AM05 predicts that a sheet of ScBiSeTe2 has an electron affinity of 4.65 eV.

r²SCAN predicts that a sheet of GeSSe (remark: doubtful) has an electron affinity of 5.85 eV.

PBE gives a sheet of In8Te4Se3S (remark: doubtful) an electron affinity of 4.30 eV.

r²SCAN gives a sheet of molybdenum(IV) sulfide an electron affinity of 4.39 eV.